DFT results

* F7InKTl in Amm2, No. 38: PET-MAD-S 1.6 (machine-learned potential) (remark: doubtful: the cell and its end members may not have kept one structure) formation energy referenced to the Cmmm phases of KTl2F7 and KIn2F7 4.313 meV atom⁻¹